DFT results

Si0.5Ge0.5(100)-(2×1) with one H on each dimer atom, then O added at 0.8 per nm², recoil ejection of SiHO from the surface, kick along the outward normal to the group SiHO as a whole with ligands that it shared with its neighbours, which has 1 Si-Si, 1 Si-Ge and 1 O-Si bonds to the surface and whose Si lies 1.38 Å below the highest atom, 1.22 nm² cell at 0 K, one trajectory after a recoil of 10.59 eV by r2SCAN molecular dynamics -> sphere-integrated magnetic moment on the SiHO fragment after 8.12 fs 0.00 μ_B, sphere-integrated magnetic moment on the SiHO fragment after 17.01 fs 0.00 μ_B, sphere-integrated magnetic moment on the SiHO fragment after 27.51 fs 0.00 μ_B, sphere-integrated magnetic moment on the SiHO fragment after 41.01 fs 0.02 μ_B, sphere-integrated magnetic moment on the SiHO fragment after 54.51 fs 0.00 μ_B, sphere-integrated magnetic moment on the SiHO fragment after 71.01 fs 0.00 μ_B